Relaxed structures from a DFT study of Al substituting for Si at the coincidence interface of C54 TiSi2(001) with Ta-terminated WC-type TaN(0001)

They can include metastable forms and reference structures, such as a clean host or a free molecule. Learned potentials proposed many of the starting structures, and made any amorphous part.

A slab (AlN57Si83Ta76Ti42), relaxed in r2SCAN with the first 59 atoms held:
259
Lattice="11.873 4.1324 0 2.3153 12.3972 0 0 0 34.83" pbc="T T F"
N 11.844 4.145 13.745
N 8.96 4.377 13.738
N 6.085 4.59 13.733
N 10.556 6.762 13.746
N 7.686 6.989 13.722
N 4.837 7.207 13.717
N 1.982 7.398 13.747
N 12.201 9.172 13.735
N 6.466 9.595 13.705
N 3.54 9.807 13.711
N 9.671 14.342 13.713
N 4.454 2.196 13.775
N 1.575 2.393 13.783
N 3.201 4.788 13.755
N 9.325 9.377 13.777
N 10.945 11.767 13.788
N 8.063 11.978 13.762
N 5.159 12.203 13.761
N 12.563 14.166 13.763
Ta 7.452 3.585 15.12
Ta 4.952 8.907 15.101
Ta 4.6 3.892 15.247
Ta 1.677 4.059 15.21
Ta 11.893 5.793 15.221
Ta 8.993 6.063 15.205
Ta 6.201 6.26 15.228
Ta 3.402 6.442 15.21
Ta 10.73 8.451 15.205
Ta 7.803 8.623 15.22
Ta 2.095 9.028 15.248
Ta 12.369 10.837 15.216
Ta 6.556 11.261 15.179
Ta 3.634 11.432 15.209
Ta 11.091 13.462 15.218
Ta 8.157 13.649 15.183
Ta 2.965 1.464 15.34
Ta 9.436 11.041 15.331
Ta 12.641 15.888 15.252
Si 10.111 5.504 17.448
Si 2.297 7.098 17.423
Si 11.968 9.564 17.449
Si 7.32 9.838 17.435
Si 5.025 10.939 17.399
Si 9.688 13.972 17.405
Si 5.088 2.686 17.46
Si 5.08 5.472 17.479
Si 7.348 7.04 17.46
Si 12.4 7.008 17.458
Ti 7.539 4.386 17.619
Ti 4.884 8.118 17.614
Si 2.646 9.87 17.597
Si 12.076 15.005 17.581
Ti 2.792 4.176 17.679
Ti 9.619 8.371 17.657
Ti 11.904 12.332 17.666
Ti 2.766 12.532 17.655
Ti 7.364 12.45 17.655
Si 2.771 1.491 17.88
Si 9.625 11.016 17.877
Ta 2.973 1.469 6.51
Ta 7.47 3.642 6.503
Ta 4.588 3.86 6.507
Ta 1.707 4.078 6.51
Ta 11.966 5.819 6.509
Ta 9.086 6.036 6.504
Ta 6.204 6.253 6.501
Ta 3.323 6.47 6.504
Ta 10.701 8.429 6.508
Ta 7.821 8.647 6.503
Ta 4.939 8.864 6.5
Ta 2.058 9.081 6.504
Ta 12.316 10.82 6.508
Ta 9.436 11.039 6.509
Ta 6.555 11.258 6.506
Ta 3.674 11.475 6.505
Ta 11.05 13.43 6.507
Ta 8.169 13.648 6.508
Ta 12.666 15.823 6.506
N 4.471 2.192 7.983
N 1.591 2.411 7.985
N 11.849 4.152 7.981
N 8.969 4.368 7.977
N 6.086 4.585 7.976
N 3.206 4.802 7.981
N 10.585 6.762 7.981
N 7.704 6.979 7.975
N 4.822 7.195 7.973
N 1.941 7.413 7.979
N 12.2 9.153 7.983
N 9.32 9.373 7.981
N 6.439 9.59 7.975
N 3.556 9.807 7.976
N 10.934 11.763 7.983
N 8.055 11.981 7.982
N 5.172 12.2 7.981
N 12.549 14.155 7.979
N 9.668 14.371 7.98
Ta 2.971 1.469 9.411
Ta 7.468 3.642 9.397
Ta 4.586 3.859 9.404
Ta 1.706 4.077 9.408
Ta 11.964 5.819 9.407
Ta 9.084 6.036 9.399
Ta 6.204 6.253 9.395
Ta 3.322 6.469 9.399
Ta 10.7 8.429 9.405
Ta 7.821 8.647 9.398
Ta 4.939 8.864 9.392
Ta 2.058 9.08 9.4
Ta 12.316 10.82 9.406
Ta 9.436 11.039 9.409
Ta 6.554 11.258 9.401
Ta 3.672 11.475 9.401
Ta 11.05 13.429 9.404
Ta 8.168 13.647 9.404
Ta 12.665 15.823 9.402
N 4.823 7.195 10.845
N 6.442 9.592 10.847
N 3.555 9.808 10.849
N 4.466 2.191 10.867
N 1.59 2.409 10.869
N 11.846 4.152 10.86
N 8.968 4.368 10.852
N 6.084 4.584 10.852
N 3.205 4.799 10.859
N 10.582 6.762 10.859
N 7.703 6.98 10.851
N 1.944 7.412 10.858
N 12.2 9.154 10.862
N 9.322 9.376 10.861
N 10.935 11.761 10.864
N 8.057 11.98 10.861
N 5.171 12.204 10.863
N 12.551 14.155 10.859
N 9.668 14.368 10.854
Ta 2.965 1.468 12.334
Ta 7.467 3.639 12.291
Ta 4.583 3.855 12.313
Ta 1.704 4.075 12.317
Ta 11.957 5.819 12.316
Ta 9.082 6.037 12.303
Ta 6.2 6.252 12.294
Ta 3.327 6.464 12.304
Ta 10.699 8.433 12.312
Ta 7.825 8.654 12.299
Ta 4.942 8.866 12.281
Ta 2.059 9.081 12.308
Ta 12.321 10.821 12.314
Ta 9.443 11.039 12.332
Ta 6.557 11.261 12.303
Ta 3.67 11.477 12.304
Ta 11.054 13.424 12.311
Ta 8.168 13.643 12.307
Ta 12.662 15.821 12.311
Ti 3.791 6.249 19.62
Ti 8.612 6.255 19.615
Si 8.684 3.512 19.703
Si 6.183 4.847 19.686
Si 10.971 4.838 19.719
Si 1.405 4.873 19.697
Si 10.999 7.624 19.677
Si 6.227 7.657 19.693
Si 3.727 8.99 19.705
Ti 6.155 10.38 19.701
Si 13.293 11.802 19.723
Ti 8.564 14.522 19.713
Ti 1.46 2.144 19.808
Si 3.916 3.477 19.783
Si 8.49 9.028 19.767
Ti 10.944 10.356 19.797
Si 3.855 11.782 19.796
Si 8.531 11.798 19.827
Si 6.192 13.109 19.835
Si 10.864 13.124 19.802
Ti 13.3 14.519 19.775
Si 3.785 4.878 21.848
Si 8.55 4.878 21.825
Ti 6.2 6.244 21.837
Si 3.846 7.623 21.825
Si 8.606 7.626 21.829
Si 6.127 8.971 21.85
Si 1.45 0.722 21.91
Ti 3.847 2.131 21.925
Si 1.508 3.543 21.912
Si 6.266 3.531 21.864
Ti 10.976 6.247 21.86
Ti 1.434 6.251 21.863
Si 10.9 8.954 21.889
Ti 3.79 10.364 21.881
Ti 8.543 10.373 21.902
Si 6.195 11.747 21.907
Si 10.941 11.778 21.892
Si 13.27 13.124 21.876
Si 8.512 13.154 21.909
Ti 10.917 14.547 21.881
Si 13.326 15.91 21.886
Si 0.313 1.442 24.029
Si 7.364 2.809 24.015
Ti 5.011 4.183 23.994
Ti 9.772 4.189 23.984
Si 2.659 5.557 24.015
Si 7.421 5.559 23.992
Si 4.965 6.921 23.953
Si 9.725 6.92 23.958
Ti 2.627 8.312 23.981
Ti 7.381 8.306 23.98
Ti 12.121 8.31 24.021
Si 5.028 9.707 23.985
Si 9.79 9.715 23.995
Si 2.582 11.081 24.021
Si 7.334 11.052 24.015
Si 12.095 11.062 23.982
Ti 4.989 12.456 24.029
Ti 9.732 12.455 24.02
Si 7.381 13.846 24.019
Si 12.142 13.841 23.97
Si 2.596 2.79 24.058
Si 4.993 5.599 26.103
Si 9.77 5.579 26.103
Si 2.556 6.944 26.126
Si 7.316 6.927 26.127
Ti 4.997 8.308 26.102
Ti 9.745 8.303 26.097
Si 2.677 9.693 26.121
Si 7.433 9.695 26.14
Si 12.097 9.748 26.129
Ti 7.382 12.451 26.126
Ti 12.117 12.461 26.097
Si 12.138 15.179 26.098
Si 2.712 1.42 26.205
Si 5.013 2.779 26.157
Ti 2.613 4.191 26.236
Ti 7.396 4.186 26.203
Si 12.089 6.945 26.16
Si 5.028 11.046 26.162
Si 9.675 11.057 26.162
Ti 2.633 12.451 26.229
Si 9.8 13.836 26.15
Si 8.823 3.392 28.232
Si 5.985 5.003 28.25
Si 10.79 4.97 28.238
Ti 8.499 6.181 28.237
Ti 3.729 6.254 28.24
Ti 13.384 14.531 28.24
Ti 1.402 2.165 28.257
Ti 6.374 2.24 28.261
Si 4.015 3.399 28.307
Si 1.22 4.97 28.255
Si 6.161 7.618 28.279
Si 10.905 7.657 28.302
Si 8.575 8.865 28.272
Si 3.822 8.998 28.258
Ti 6.264 10.283 28.301
Ti 10.853 10.409 28.301
Si 4.05 11.691 28.301
Si 13.282 11.807 28.268
Si 8.551 11.922 28.319
Si 10.968 13.1 28.287
Al 6.21 13.17 28.453

A slab (AlN57Si83Ta76Ti42), relaxed in r2SCAN with the first 59 atoms held:
259
Lattice="11.873 4.1324 0 2.3153 12.3972 0 0 0 34.83" pbc="T T F"
N 11.844 4.145 13.745
N 8.96 4.377 13.738
N 6.085 4.59 13.733
N 10.556 6.762 13.746
N 7.686 6.989 13.722
N 4.837 7.207 13.717
N 1.982 7.398 13.747
N 12.201 9.172 13.735
N 6.466 9.595 13.705
N 3.54 9.807 13.711
N 9.671 14.342 13.713
N 4.454 2.196 13.775
N 1.575 2.393 13.783
N 3.201 4.788 13.755
N 9.325 9.377 13.777
N 10.945 11.767 13.788
N 8.063 11.978 13.762
N 5.159 12.203 13.761
N 12.563 14.166 13.763
Ta 7.452 3.585 15.12
Ta 4.952 8.907 15.101
Ta 4.6 3.892 15.247
Ta 1.677 4.059 15.21
Ta 11.893 5.793 15.221
Ta 8.993 6.063 15.205
Ta 6.201 6.26 15.228
Ta 3.402 6.442 15.21
Ta 10.73 8.451 15.205
Ta 7.803 8.623 15.22
Ta 2.095 9.028 15.248
Ta 12.369 10.837 15.216
Ta 6.556 11.261 15.179
Ta 3.634 11.432 15.209
Ta 11.091 13.462 15.218
Ta 8.157 13.649 15.183
Ta 2.965 1.464 15.34
Ta 9.436 11.041 15.331
Ta 12.641 15.888 15.252
Si 10.111 5.504 17.448
Si 2.297 7.098 17.423
Si 11.968 9.564 17.449
Si 7.32 9.838 17.435
Si 5.025 10.939 17.399
Si 9.688 13.972 17.405
Si 5.088 2.686 17.46
Si 5.08 5.472 17.479
Si 7.348 7.04 17.46
Si 12.4 7.008 17.458
Ti 7.539 4.386 17.619
Ti 4.884 8.118 17.614
Si 2.646 9.87 17.597
Si 12.076 15.005 17.581
Ti 2.792 4.176 17.679
Ti 9.619 8.371 17.657
Ti 11.904 12.332 17.666
Ti 2.766 12.532 17.655
Ti 7.364 12.45 17.655
Si 2.771 1.491 17.88
Si 9.625 11.016 17.877
Ta 2.973 1.469 6.51
Ta 7.47 3.642 6.503
Ta 4.588 3.86 6.507
Ta 1.707 4.078 6.51
Ta 11.966 5.819 6.509
Ta 9.086 6.036 6.504
Ta 6.204 6.253 6.501
Ta 3.323 6.47 6.504
Ta 10.701 8.429 6.508
Ta 7.821 8.647 6.503
Ta 4.939 8.864 6.5
Ta 2.058 9.081 6.504
Ta 12.316 10.82 6.508
Ta 9.436 11.039 6.509
Ta 6.555 11.258 6.506
Ta 3.674 11.475 6.505
Ta 11.05 13.43 6.507
Ta 8.169 13.648 6.508
Ta 12.666 15.823 6.506
N 4.471 2.192 7.983
N 1.591 2.411 7.985
N 11.849 4.152 7.981
N 8.969 4.368 7.977
N 6.086 4.585 7.976
N 3.206 4.802 7.981
N 10.585 6.762 7.981
N 7.704 6.979 7.975
N 4.822 7.195 7.974
N 1.941 7.413 7.979
N 12.2 9.153 7.983
N 9.32 9.373 7.981
N 6.439 9.59 7.975
N 3.556 9.807 7.976
N 10.934 11.763 7.983
N 8.055 11.981 7.982
N 5.172 12.2 7.981
N 12.549 14.155 7.979
N 9.668 14.371 7.98
Ta 2.971 1.469 9.411
Ta 7.468 3.642 9.397
Ta 4.586 3.859 9.404
Ta 1.706 4.077 9.408
Ta 11.964 5.819 9.407
Ta 9.084 6.036 9.399
Ta 6.204 6.253 9.395
Ta 3.322 6.469 9.399
Ta 10.7 8.429 9.405
Ta 7.821 8.647 9.398
Ta 4.939 8.864 9.392
Ta 2.058 9.08 9.4
Ta 12.316 10.82 9.406
Ta 9.436 11.039 9.409
Ta 6.554 11.258 9.401
Ta 3.672 11.475 9.401
Ta 11.05 13.429 9.404
Ta 8.168 13.647 9.404
Ta 12.665 15.823 9.402
N 4.823 7.195 10.845
N 6.442 9.592 10.847
N 3.555 9.808 10.849
N 4.466 2.191 10.867
N 1.59 2.409 10.869
N 11.846 4.152 10.86
N 8.968 4.368 10.852
N 6.084 4.584 10.852
N 3.205 4.799 10.859
N 10.582 6.762 10.859
N 7.703 6.98 10.851
N 1.944 7.412 10.858
N 12.2 9.154 10.862
N 9.322 9.376 10.861
N 10.935 11.761 10.864
N 8.057 11.98 10.861
N 5.171 12.204 10.863
N 12.551 14.155 10.859
N 9.668 14.368 10.854
Ta 2.965 1.468 12.334
Ta 7.467 3.639 12.291
Ta 4.583 3.855 12.313
Ta 1.704 4.075 12.317
Ta 11.957 5.819 12.316
Ta 9.082 6.037 12.303
Ta 6.2 6.252 12.294
Ta 3.327 6.464 12.304
Ta 10.699 8.433 12.312
Ta 7.825 8.654 12.299
Ta 4.942 8.866 12.281
Ta 2.059 9.081 12.308
Ta 12.321 10.821 12.314
Ta 9.443 11.039 12.332
Ta 6.557 11.261 12.303
Ta 3.67 11.477 12.304
Ta 11.054 13.424 12.311
Ta 8.168 13.643 12.307
Ta 12.662 15.821 12.311
Ti 3.795 6.252 19.619
Ti 8.612 6.255 19.618
Si 8.681 3.507 19.708
Si 6.186 4.843 19.682
Si 10.968 4.834 19.721
Si 1.409 4.879 19.692
Si 10.997 7.624 19.675
Si 6.23 7.66 19.687
Si 3.727 8.992 19.705
Ti 6.156 10.38 19.697
Si 13.297 11.809 19.727
Ti 8.562 14.518 19.712
Ti 1.456 2.143 19.8
Si 3.912 3.474 19.777
Si 8.493 9.03 19.773
Ti 10.949 10.36 19.799
Si 3.854 11.778 19.793
Si 8.534 11.794 19.831
Si 6.191 13.103 19.831
Si 10.863 13.123 19.809
Ti 13.298 14.518 19.783
Si 3.795 4.878 21.831
Si 8.555 4.873 21.828
Ti 6.2 6.249 21.82
Si 3.845 7.628 21.825
Si 8.611 7.628 21.833
Si 6.131 8.973 21.846
Si 1.447 0.722 21.897
Ti 3.858 2.12 21.912
Si 1.499 3.545 21.886
Si 6.273 3.528 21.856
Ti 10.973 6.248 21.858
Ti 1.425 6.257 21.863
Si 10.9 8.957 21.888
Ti 3.788 10.366 21.882
Ti 8.543 10.379 21.916
Si 6.199 11.742 21.905
Si 10.95 11.778 21.908
Si 13.261 13.126 21.901
Si 8.519 13.151 21.915
Ti 10.927 14.536 21.893
Si 13.323 15.91 21.9
Si 0.297 1.426 24.027
Si 2.601 2.792 23.982
Si 7.365 2.792 23.988
Ti 5.017 4.183 23.985
Ti 9.76 4.184 24.004
Si 2.666 5.57 23.962
Si 7.422 5.584 23.961
Si 4.98 6.916 23.954
Si 9.732 6.924 23.974
Ti 2.642 8.317 23.994
Ti 7.384 8.324 23.98
Ti 12.138 8.316 24.009
Si 5.036 9.712 23.969
Si 9.805 9.708 23.992
Si 2.565 11.064 24.025
Si 7.338 11.078 24.044
Si 12.102 11.075 24.034
Ti 4.977 12.451 24.01
Ti 9.74 12.455 24.029
Si 7.382 13.829 24.043
Si 12.147 13.844 24.045
Si 2.618 1.463 26.119
Si 4.954 2.814 26.144
Ti 2.636 4.18 26.094
Ti 7.376 4.19 26.095
Si 5.082 5.576 26.127
Si 9.731 5.583 26.145
Si 2.654 6.891 26.109
Si 7.322 6.931 26.12
Si 12.077 6.934 26.142
Ti 5.01 8.321 26.086
Ti 9.759 8.317 26.112
Si 2.667 9.684 26.142
Si 7.437 9.696 26.147
Si 12.199 9.692 26.15
Si 4.989 11.046 26.119
Si 9.768 11.032 26.133
Ti 2.567 12.443 26.23
Ti 7.361 12.453 26.229
Ti 12.14 12.45 26.236
Si 9.738 13.873 26.162
Si 12.044 15.22 26.184
Si 1.672 7.529 28.243
Si 5.926 13.239 28.249
Ti 13.345 14.469 28.238
Ti 1.369 2.106 28.26
Si 3.779 3.542 28.284
Si 6.2 4.721 28.287
Si 1.5 4.826 28.284
Si 10.698 4.937 28.287
Ti 3.913 6.228 28.275
Ti 8.49 6.345 28.287
Si 10.925 7.639 28.275
Si 6.189 7.758 28.255
Si 3.846 8.973 28.29
Si 8.606 9.006 28.294
Ti 6.254 10.443 28.253
Ti 11.033 10.382 28.261
Si 8.771 11.633 28.274
Si 3.96 11.656 28.25
Si 10.735 13.243 28.312
Ti 8.375 14.404 28.262
Al 8.537 3.467 28.433

A slab (AlN57Si83Ta76Ti42), relaxed in r2SCAN with the first 59 atoms held:
259
Lattice="11.873 4.1324 0 2.3153 12.3972 0 0 0 34.83" pbc="T T F"
N 11.844 4.145 13.745
N 8.96 4.377 13.738
N 6.085 4.59 13.733
N 10.556 6.762 13.746
N 7.686 6.989 13.722
N 4.837 7.207 13.717
N 1.982 7.398 13.747
N 12.201 9.172 13.735
N 6.466 9.595 13.705
N 3.54 9.807 13.711
N 9.671 14.342 13.713
N 4.454 2.196 13.775
N 1.575 2.393 13.783
N 3.201 4.788 13.755
N 9.325 9.377 13.777
N 10.945 11.767 13.788
N 8.063 11.978 13.762
N 5.159 12.203 13.761
N 12.563 14.166 13.763
Ta 7.452 3.585 15.12
Ta 4.952 8.907 15.101
Ta 4.6 3.892 15.247
Ta 1.677 4.059 15.21
Ta 11.893 5.793 15.221
Ta 8.993 6.063 15.205
Ta 6.201 6.26 15.228
Ta 3.402 6.442 15.21
Ta 10.73 8.451 15.205
Ta 7.803 8.623 15.22
Ta 2.095 9.028 15.248
Ta 12.369 10.837 15.216
Ta 6.556 11.261 15.179
Ta 3.634 11.432 15.209
Ta 11.091 13.462 15.218
Ta 8.157 13.649 15.183
Ta 2.965 1.464 15.34
Ta 9.436 11.041 15.331
Ta 12.641 15.888 15.252
Si 10.111 5.504 17.448
Si 2.297 7.098 17.423
Si 11.968 9.564 17.449
Si 7.32 9.838 17.435
Si 5.025 10.939 17.399
Si 9.688 13.972 17.405
Si 5.088 2.686 17.46
Si 5.08 5.472 17.479
Si 7.348 7.04 17.46
Si 12.4 7.008 17.458
Ti 7.539 4.386 17.619
Ti 4.884 8.118 17.614
Si 2.646 9.87 17.597
Si 12.076 15.005 17.581
Ti 2.792 4.176 17.679
Ti 9.619 8.371 17.657
Ti 11.904 12.332 17.666
Ti 2.766 12.532 17.655
Ti 7.364 12.45 17.655
Si 2.771 1.491 17.88
Si 9.625 11.016 17.877
Ta 2.973 1.469 6.51
Ta 7.47 3.642 6.503
Ta 4.588 3.86 6.507
Ta 1.707 4.078 6.51
Ta 11.966 5.819 6.509
Ta 9.086 6.036 6.504
Ta 6.204 6.253 6.501
Ta 3.323 6.47 6.504
Ta 10.701 8.429 6.508
Ta 7.821 8.647 6.503
Ta 4.939 8.864 6.5
Ta 2.058 9.081 6.504
Ta 12.316 10.82 6.508
Ta 9.436 11.039 6.509
Ta 6.555 11.258 6.506
Ta 3.674 11.475 6.505
Ta 11.05 13.43 6.507
Ta 8.169 13.648 6.508
Ta 12.666 15.823 6.506
N 4.471 2.192 7.983
N 1.591 2.411 7.985
N 11.849 4.152 7.981
N 8.969 4.368 7.977
N 6.086 4.585 7.976
N 3.206 4.802 7.981
N 10.585 6.762 7.981
N 7.704 6.979 7.975
N 4.822 7.195 7.974
N 1.941 7.413 7.979
N 12.2 9.153 7.983
N 9.32 9.373 7.981
N 6.439 9.59 7.975
N 3.556 9.807 7.976
N 10.934 11.763 7.983
N 8.055 11.981 7.982
N 5.172 12.2 7.981
N 12.549 14.155 7.979
N 9.668 14.371 7.98
Ta 2.971 1.469 9.411
Ta 7.468 3.642 9.397
Ta 4.586 3.859 9.404
Ta 1.707 4.077 9.408
Ta 11.964 5.819 9.407
Ta 9.084 6.036 9.399
Ta 6.204 6.253 9.395
Ta 3.322 6.469 9.399
Ta 10.7 8.429 9.405
Ta 7.821 8.647 9.398
Ta 4.939 8.864 9.392
Ta 2.058 9.08 9.4
Ta 12.316 10.82 9.406
Ta 9.436 11.039 9.409
Ta 6.554 11.258 9.401
Ta 3.672 11.475 9.401
Ta 11.05 13.429 9.404
Ta 8.168 13.647 9.404
Ta 12.665 15.823 9.402
N 4.823 7.195 10.845
N 6.442 9.592 10.847
N 3.555 9.808 10.849
N 4.466 2.191 10.867
N 1.59 2.409 10.869
N 11.846 4.152 10.86
N 8.968 4.368 10.852
N 6.084 4.584 10.852
N 3.205 4.799 10.859
N 10.582 6.762 10.859
N 7.703 6.98 10.851
N 1.944 7.412 10.858
N 12.2 9.154 10.862
N 9.322 9.376 10.861
N 10.935 11.761 10.864
N 8.057 11.98 10.861
N 5.171 12.204 10.863
N 12.551 14.155 10.859
N 9.668 14.368 10.854
Ta 2.965 1.468 12.334
Ta 7.467 3.639 12.291
Ta 4.583 3.855 12.313
Ta 1.704 4.075 12.317
Ta 11.957 5.819 12.316
Ta 9.082 6.037 12.303
Ta 6.2 6.252 12.294
Ta 3.327 6.464 12.304
Ta 10.699 8.433 12.312
Ta 7.825 8.654 12.299
Ta 4.942 8.866 12.281
Ta 2.059 9.081 12.308
Ta 12.321 10.821 12.314
Ta 9.443 11.039 12.332
Ta 6.557 11.261 12.303
Ta 3.67 11.477 12.304
Ta 11.054 13.424 12.311
Ta 8.168 13.643 12.307
Ta 12.662 15.821 12.311
Ti 3.792 6.25 19.616
Ti 8.613 6.255 19.618
Si 8.685 3.511 19.707
Si 6.184 4.848 19.683
Si 10.971 4.838 19.723
Si 1.404 4.876 19.696
Si 10.998 7.624 19.681
Si 6.228 7.657 19.69
Si 3.728 8.992 19.703
Ti 6.155 10.38 19.698
Si 13.294 11.804 19.725
Ti 8.565 14.521 19.709
Ti 1.46 2.145 19.808
Si 3.916 3.476 19.777
Si 8.491 9.027 19.769
Ti 10.944 10.356 19.801
Si 3.855 11.785 19.797
Si 8.531 11.796 19.826
Si 6.193 13.108 19.832
Si 10.864 13.122 19.807
Ti 13.3 14.52 19.779
Si 3.784 4.88 21.834
Si 8.554 4.877 21.831
Ti 6.203 6.243 21.83
Si 3.844 7.624 21.819
Si 8.611 7.627 21.834
Si 6.132 8.969 21.843
Si 1.444 0.725 21.911
Ti 3.847 2.131 21.916
Si 1.501 3.546 21.909
Si 6.269 3.53 21.854
Ti 10.975 6.247 21.867
Ti 1.43 6.253 21.869
Si 10.9 8.953 21.896
Ti 3.788 10.364 21.879
Ti 8.547 10.376 21.903
Si 6.195 11.745 21.9
Si 10.948 11.776 21.901
Si 13.267 13.125 21.883
Si 8.519 13.154 21.902
Ti 10.921 14.545 21.889
Si 13.323 15.911 21.896
Si 4.972 6.922 23.938
Si 0.31 1.449 24.048
Si 2.594 2.796 24.034
Si 7.367 2.822 24.005
Ti 5.012 4.188 23.974
Ti 9.772 4.193 24
Si 2.659 5.551 24.001
Si 7.426 5.572 23.989
Si 9.73 6.924 23.976
Ti 2.634 8.31 23.981
Ti 7.383 8.312 23.983
Ti 12.125 8.312 24.032
Si 5.029 9.704 23.969
Si 9.795 9.715 24.003
Si 2.578 11.075 24.027
Si 7.337 11.05 24.01
Si 12.094 11.063 24.012
Ti 4.99 12.454 24.018
Ti 9.731 12.458 24.016
Si 7.383 13.844 24
Si 12.149 13.835 23.995
Si 5.013 2.8 26.112
Si 4.993 5.594 26.082
Si 9.778 5.602 26.143
Si 2.583 6.925 26.107
Si 7.311 6.934 26.124
Ti 4.999 8.306 26.079
Ti 9.734 8.314 26.107
Si 2.683 9.681 26.131
Si 7.436 9.699 26.148
Si 5.01 11.016 26.125
Ti 7.362 12.457 26.12
Si 9.769 13.857 26.136
Si 12.111 15.179 26.117
Si 2.704 1.424 26.161
Ti 2.606 4.182 26.215
Ti 7.405 4.195 26.192
Si 12.088 6.945 26.197
Si 12.09 9.713 26.171
Si 9.681 11.063 26.154
Ti 2.619 12.44 26.237
Ti 12.114 12.458 26.157
Si 3.974 3.42 28.238
Si 5.991 4.957 28.206
Ti 8.422 6.149 28.249
Ti 3.761 6.226 28.241
Si 1.531 7.598 28.238
Ti 13.371 14.503 28.229
Ti 1.504 2.069 28.257
Ti 6.258 2.183 28.252
Si 8.796 3.387 28.265
Si 1.211 4.926 28.302
Si 10.771 4.987 28.299
Si 6.14 7.671 28.268
Si 8.582 8.863 28.308
Si 3.858 8.951 28.274
Ti 6.262 10.357 28.292
Ti 10.879 10.498 28.305
Si 4.011 11.652 28.257
Si 8.541 11.872 28.282
Si 6.178 13.113 28.306
Si 10.842 13.193 28.271
Al 10.898 7.613 28.444
